DFT results

We ran HSE06 on r²SCAN geometries on a Ga atom (bonded to 4 O at 1.82 to 1.92 Å) in amorphous InGaZnO4 (defect-free, quenched sample 5) (remark: such values missed their lab check; a learned potential made the glass) and found that its C_Q (e²qQ/h) of ⁷¹Ga is -20.1 MHz.
When a surface O atom (bonded to 2 Si, and to Ti of the adsorbate; 0.8 Å below the adsorbate-free surface's top heavy atom) beside intact adsorbed Ti(OMe)4 on amorphous SiO2 bearing 4.1 OH groups per square nanometer (at a coverage of 0.69/nm²) is calculated with PBEsol ΔSCF on r²SCAN+rVV10 geometries (remark: its lab check passed, but had no case like this; one small patch, and a learned potential made the glass; the surface is metastable, as it has a lower form), the O 1s core-electron binding energy (CEBE) from the adsorbate-free substrate's vacuum level on a scale anchored to one measured line is 537.52 eV and the O 1s binding energy shift relative to the substrate peak is -0.64 eV.